Calculations on a (100) slab of YB$_4$ (No. 127) (film 7.0 angstroms in thickness) with DFT-LDA yield a work function of 3.94 eV. In experiments on YB4 (phase not stated), the work function is 3.45 eV (1890 K, effective work function, approximate, thermionic emission).

Calculations on a sheet of HfSnSe4 with SCAN (remark: doubtful) yield a work function of 6.10 eV.

Calculations on a (10-10) slab of CoPd (No. 166) (film 3.8 angstroms in thickness) with DFT (PBE) yield a work function of 4.48 eV.

With DFT (PBEsol), we obtain for a (110) slab of TaNbW$_3$ (No. 107) (film 6.8 angstroms in thickness) a work function of 4.82 eV.